First-principles data

| compound | space group | system | functional | remark | surface energy per unit area [J m-2] |
|---|---|---|---|---|---|
| BiScO4(101) slab | P2/c | - | r2SCAN | - | 1.06 |
| Ni(NO3)2 | P-1 | (1-22) surface | r²SCAN+U+rVV10 | - | 0.31 |
| PbPtSnO6(210) slab | P4_2nm | - | r²SCAN+rVV10 | may be polar | 1.67 |
| CuTaO3(20-1) slab | C2/m | - | r²SCAN+U+rVV10 | perhaps lowered by a distortion | 0.89 |